| crystal | space group | lab value | theory | result |
|---|---|---|---|---|
| orthorhombic K₂GaB₅O₁₀·4H₂O | C222₁ | - | r²SCAN shifted to the HSE06 gap | refractive index na at 589 nm 1.50; refractive index nb at 589 nm 1.49; refractive index along the c axis at 589 nm 1.52 |
| tetragonal tantalum mononitride | I4₁md | TaN (phase not stated): refractive index 3.343 (film, at 632.8 nm), refractive index 3.538 (film, at 488 nm) | r²SCAN shifted to the HSE06 gap with spin–orbit coupling | no(589 nm) 5.48; refractive index along the c axis at 589 nm 5.06 |
| monoclinic tetraphosphorus heptoxide | P2₁/c | - | r²SCAN+rVV10 shifted to the HSE06 gap | index of refraction at 589 nm approximately perpendicular to the bc-plane 1.74; refractive index nb at 589 nm 1.78; refractive index at 6° from [001] at a wavelength of 589 nm 1.79 |
| monoclinic Sr₃La₂PuN₆ | C2/m | - | r²SCAN shifted to the HSE06 gap | refractive index at 13° from [001] at a wavelength of 589 nm 2.73; refractive index nb at 589 nm 2.98; refractive index at 589 nm for light polarized at 33° to a 3.14 |
| Sr2ScAlTe5 | Cmc21 | - | r²SCAN+rVV10 shifted to the HSE06 gap | refractive index na at 589 nm 3.29; refractive index nb at 589 nm 3.01; refractive index along the c axis at 589 nm 3.14 |
| trigonal Hg₃ZrSe₂Cl₆ | P3̄m1 | - | r²SCAN+rVV10 shifted to the HSE06 gap | no(589 nm) 2.26; refractive index along the c axis at 589 nm 2.16 |
| LiAlSi2O6 | C2/c | refractive index 1.67 (spodumene, single crystal, at 589 nm) | r²SCAN shifted to the HSE06 gap | refractive index at 589 nm for light polarized at 27° to a 1.64; refractive index nb at 589 nm 1.64; refractive index at 48° from [001] at a wavelength of 589 nm 1.65 |
| LuBi3O6 | R-3 | - | r²SCAN shifted to the HSE06 gap | no(589 nm) 2.39; refractive index along the c axis at 589 nm 2.30 |
| triclinic CoCr₃P₆Te₂O₂₄ | P1 | - | r²SCAN+U shifted to the HSE06 gap | refractive index at 589 nm for light polarized at 4° to a 1.91; index of refraction at 29° to the b-axis for a wavelength of 589 nm 1.93; refractive index n for 589 nm light polarised almost normal to the a–b plane 2.09 |
| LaUMoO6 | P-31c | - | r²SCAN+U shifted to the HSE06 gap | no(589 nm) 2.33; refractive index along the c axis at 589 nm 2.15 |
| trigonal K₂PtAs₂Se₆ | P3̄ | - | r²SCAN+rVV10 shifted to the HSE06 gap | no(589 nm) 3.74; refractive index along the c axis at 589 nm 2.88 |
| rhombohedral La₃O₃Cl | R3̄ | - | r²SCAN shifted to the HSE06 gap | no(589 nm) 2.25; refractive index along the c axis at 589 nm 1.82 |
| monoclinic IrH₇F₁₂ | C2/m | - | r²SCAN+rVV10 shifted to the HSE06 gap | refractive index at 31° from [001] at a wavelength of 589 nm 1.52; index of refraction at 18° to the b-axis for a wavelength of 589 nm 1.54; refractive index at 589 nm for light polarized at 45° to a 1.58 |
| monoclinic Zr₂Pt₂SnGe | Pm | - | r²SCAN shifted to the HSE06 gap | refractive index nb at 589 nm 5.05; refractive index at 589 nm for light polarized at 8° to a 5.06; refractive index n for 589 nm light polarised almost normal to the a–b plane 5.06 |
| monoclinic Tl₃Sm₂HoTe₆ | C2/m | - | r²SCAN+rVV10 shifted to the HSE06 gap | refractive index nb at 589 nm 3.55; refractive index na at 589 nm 3.55; refractive index along c* at a wavelength of 589 nm 3.59 |
| monoclinic C₂₂H₄₂Cl₄N₄Pd | C2/m | - | r²SCAN+rVV10 shifted to the HSE06 gap | refractive index nb at 589 nm 1.66; refractive index at 3° from [001] at a wavelength of 589 nm 1.66; index of refraction at 589 nm approximately perpendicular to the bc-plane 1.74 |